ZnPbSSe (R3m, no. 160)
functional: mBJ
calculated Eg^dir: 1.599 eV

LaCu2AlO4 (C2/m), at 10 GPa
functional: PW91
calculated Eg^dir: 1.698 eV

InSc2Y2N5 (I4mm, no. 107), +1% equibiaxial strain in (001)
functional: r2SCAN meta-GGA
calculated Eg^dir: 0.707 eV

CSi2N4 (P21/m, no. 11)
functional: RPBE
calculated Eg^dir: 2.490 eV